Simulation summary

tetragonal SrIr2SiP [I4mm]
functional: anisotropic Eliashberg theory in PBEsol
superconducting temperature by anisotropic Eliashberg theory: 0.0 K

Mo3Tc [Fm-3m]
functional: anisotropic Eliashberg theory in PBEsol
superconducting temperature by anisotropic Eliashberg theory: 20.6 K
lab value: Mo3Tc (phase not stated): superconducting temperature 15 K

B20 PtGa
functional: anisotropic Eliashberg theory in PBEsol
superconducting temperature by anisotropic Eliashberg theory: 0.0 K
lab value: superconducting temperature 1.74 K (B20)

hexagonal SrPt5 [P6/mmm]
functional: anisotropic Eliashberg theory in PBEsol
superconducting temperature by anisotropic Eliashberg theory: 0.0 K